Calculated properties

Formula; Case; Method; Remark; Layer-resolved out-of-plane cation–anion polar shift (cation layer 7) [Å]; Layer-resolved out-of-plane cation–anion polar shift (cation layer 8) [Å]
a shorted capacitor of wurtzite Al0.67Sc0.33N (0001) between Mo(110) electrodes; 8 cation planes thick, ordered alloy with zigzag chains of the rarer cation, bcc Mo strained to fit the film, single domain, with Si in place of all the outermost cations at its top interface, polarized away from the top interface, planes counted from the interface that the polarization points away from; r²SCAN+rVV10; "not checked against measurements; an interface reacted"; 0.52; 0.55